Computed values

compound; symmetry; system; functional; density of states within about 0.4 eV of the Fermi level [states/eV per atom]
hexagonal Pt2B; P63/mmc; Ni at the Pt position (NiPt), 1 of 16 replaced; HSE06; 0.380